Q: What does rev-vdW-DF2 give for Al(dmap) adsorbed on Al/Ni-terminated NiAl(110) precovered with 3.2 Al(CH3) per nm² (0.94 nm² cell, dmap: 1-dimethylamino-2-propoxide)?
A: The smallest bond length between Al of the adsorbate and Ni of the surface is 2.36 Å, the shortest adsorbate-surface Al-Al bond length is 2.70 Å, the smallest bond length between O of the adsorbate and Al of the surface is 2.02 Å, the largest C-C bond length inside the adsorbate is 1.52 Å, the length of the Al–O bond in the adsorbed state is 1.86 Å and the length of the C–O bond in the adsorbed state is 1.44 Å.